trigonal Sr(SH)2 [#164] / r2SCAN with spin–orbit coupling / valence spin splitting 0.00 meV / valence spin splitting coefficient α 0.00 eV Å / conduction spin splitting 0.00 meV / conduction spin splitting coefficient α 0.00 eV Å
monoclinic Ba2SnS5 [#14] / r2SCAN+rVV10 / mean Bader charge (Ba) 1.51 e / mean Bader charge (Sn) 1.54 e / mean Bader charge (S) -0.91 e